Computed values

Q: What does DFT (PBEsol) give for the (100) surface plane of CaMgIn (P4/nmm) (13.3 Å thin film)?
A: The electron work function is 3.30 eV.